Simulation summary

DFT-PBEsol run on Pt10PbGe [P-1] finished: E_form = -0.1 eV/atom
DFT-PBEsol run on Ta3Co2Rh3 [Cmmm] finished: E_form = -0.4 eV/atom